Simulation summary

Calculations on an N atom (in C3H8HfN; bonded to 2 C and Hf) of the adsorbed product of the step O-H* + (O)2Hf(NEtMe)2* → (O)3Hf(NEtMe)* + HNEtMe (earlier: Hf(NEtMe)4 binds at O-H and loses NEtMe as HNEtMe, then the grafted group loses NEtMe as HNEtMe to another O-H) on hydroxylated m-HfO2(-111) with terminal and bridging OH coverages of 2.3 and 2.3 nm⁻² (θ = 0.76 nm⁻²) with HSE06 ΔSCF on r²SCAN+rVV10 geometries (remark: not checked against measurements; the product may have lower forms) yield a nitrogen 1s core-level shift (CLS) from the N site with 2 C and one Hf as nearest neighbours in an isolated Hf(NEtMe)4 molecule of 0.08 eV.
Calculations on layer-ordered wurtzite ZnO with Mg on 50% of cation sites, all in every second (0001) cation layer (Zn24Mg24O48 supercell, zero stress) with r²SCAN+rVV10 yield a cell volume normalized per cation site of 23.43 Å^3, a unit-cell c/a ratio of 1.570 and a mean wurtzite u value of 0.3870.